MACE-MPA-0 (machine-learned potential) gives Si6C5 [C2/m] (remark: without LO-TO splitting) a top optical phonon of 678 cm⁻¹. PET-OMAD-S (machine-learned potential) gives hexagonal tantalum niobium nitride (TaNb3N4) [P-6m2] (remark: without LO-TO splitting) a top optical phonon of 576 cm⁻¹. DFT (r2SCAN) predicts that tetragonal zirconium molybdenum nitride (ZrMoN2) [P4/mmm] (remark: without LO-TO splitting) has a top optical phonon of 490 cm⁻¹. rVV10 predicts that SnCd3Se2Te2 [Pm] (remark: without LO-TO splitting) has a top optical phonon of 139 cm⁻¹. DFT (PBEsol) gives trigonal LaScO3 (lanthanum scandium oxide) [P3m1] (under 12 GPa) (remark: without LO-TO splitting) a top optical phonon of 608 cm⁻¹. MACE-MPA-0 (machine-learned potential) predicts that monoclinic intermetallic Nb2ZrRe [P2/m] (remark: without LO-TO splitting) has a top optical phonon of 217 cm⁻¹. DFT (PBEsol) predicts that cubic scandium nickel antimonide (ScNiSb) [F-43m] (same cell size and shape as ScPtSb) (remark: without LO-TO splitting) has a top optical phonon of 190 cm⁻¹. DFT (PBEsol) gives monoclinic Al6 As5 P1 [Pm] (remark: without LO-TO splitting) a top optical phonon of 414 cm⁻¹. MACE-MPA-0 (machine-learned potential) gives monoclinic strontium lanthanum tantalum phosphide (Sr2LaTaP4) [C2/m] (remark: without LO-TO splitting) a top optical phonon of 282 cm⁻¹. SevenNet-0 (machine-learned potential) gives tetragonal barium titanium oxide (Ba3TiO5) [I4/mcm] (remark: without LO-TO splitting) a top optical phonon of 732 cm⁻¹. DFT (PBE) gives tetragonal As1 H1 Li4 [I4_1/a] (remark: without LO-TO splitting) a top optical phonon of 929 cm⁻¹. PET-OMat-S (machine-learned potential) gives NbSi2C3 [I-4m2] (remark: without LO-TO splitting) a top optical phonon of 765 cm⁻¹. DFT (PBEsol) gives trigonal Cd2 Cl1 P1 [P3m1] (remark: without LO-TO splitting) a top optical phonon of 298 cm⁻¹. optB88-vdW gives WC-type niobium(III) nitride (biaxial ε_∥ = -1%, (0001) plane) (remark: without LO-TO splitting) a top optical phonon of 543 cm⁻¹. DFT (PBEsol) predicts that trigonal cadmium zinc oxide (CdZnO2) [P3m1] (remark: without LO-TO splitting) has a top optical phonon of 536 cm⁻¹. SevenNet-0 (machine-learned potential) predicts that monoclinic Al3 As1 P1 Sb1 [Cm] (remark: without LO-TO splitting) has a top optical phonon of 377 cm⁻¹.